Calculated properties

Q: What does GGA-PBEsol give for ordered Sn1.5Si1.5P4 (P-6) (at 1.5 GPa)?
A: The calculated Eg is 0.00 eV.

Q: What does HSE give for ScAl5N6 (R3)?
A: The calculated Eg is 5.25 eV.

Task: estimate the GGA-PBE result for Cd2SnGeO6 (R3) (on the lattice of Zn2SnGeO6) (remark: doubtful: the result may have an error that comes from the set-up or the analysis).
Answer: average distance from the Cd site to its first coordination shell 2.213 Å

Q: What does r2SCAN+D3(BJ) give for wurtzite LiF (P6_3mc)?
A: The energy difference ΔE vs. the rock salt (B1) structure is 59.14 meV per atom.

Task: estimate the revPBE result for a two-dimensional crystal of PbBr2.
Answer: ionization energy 6.87 eV

Task: estimate the HSE03 result for ordered GaP0.5Sb0.5 (R3m).
Answer: calculated Eg 0.00 eV

Task: estimate the HSEsol result for Fe3SO6 (R3) (at 10 GPa).
Answer: net spin moment 0.40 μ_B/atom

Q: What does LDA give for Hf3Ti2NbN6 (Amm2) (remark: doubtful: it includes the strain energy of another functional's geometry)?
A: The heat of formation is -2.21 eV per atom.

Task: estimate the TPSS result for ordered Sn0.25Ge0.5625Si0.1875 (Cm) (-2% biaxial strain in the (100) plane).
Answer: E_strain 8.787 meV per atom and mean in-plane normal stress in the tension-positive convention -2.854 GPa

Q: What does r2SCAN+rVV10 give for MoReTe4 (P-6m2) (remark: doubtful: the cell isn't fully relaxed)?
A: The net spin moment is 0.13 μ_B/atom.

Task: estimate the MACE-MPA-0+D3(BJ) (machine-learned potential) result for ScGa3O6 (R3).
Answer: isotropic shear modulus μ (Hill approximation) 77.96 GPa, polycrystalline Young's modulus (Hill) 205.7 GPa, stiffness matrix element C11 330.1 GPa, stiffness matrix element C12 163.5 GPa, stiffness matrix element C13 117.3 GPa and stiffness matrix element C33 270.8 GPa

Q: What does r²SCAN give for CsRe2P2 (I4/mmm)?
A: The volume per atom is 22.6 Å^3/atom.

Task: estimate the GGA-PBE result for ordered CuIn0.5Al0.5O2 (C2/m) (+1.6% uniaxial strain along [010]).
Answer: calculated lowest direct band-gap energy E_dir 1.266 eV

Q: What does GGA-PBEsol give for RuNiGeSi (P2_1) (+0.5% uniaxial strain along [010])?
A: The maximum distance from Si to its first-shell neighbors is 2.972 Å and the mean strain normal to the load axis is -0.180 %.

Task: estimate the GGA-PBE result for Pb2HfSnO6 (P4/mmm) (remark: doubtful).
Answer: hole conductivity effective mass (directional harmonic mean) 1.742 mₑ

Task: estimate the GGA-PBEsol result for KCuCrN2 (P-4m2) (on the lattice of KCuWN2).
Answer: D(E) averaged from about 0.2 eV below to about 0.2 eV above EF 0.352 states/eV per atom, degree of spin polarisation around EF 99.77 % and maximum spin magnetic moment on a single atom 2.182 μ_B